Calculated properties

crystal  space group  system  theory  remark  result
L12 Ni3Mn  -  -0.8% (001) biaxial strain  PBEsol  without LO-TO splitting  highest zone-center phonon 307 cm-1
rhombohedral B2PSb  R3m  -  PBEsol  -  lowest optical phonon at the zone centre (negative if imaginary) 82.00 cm⁻¹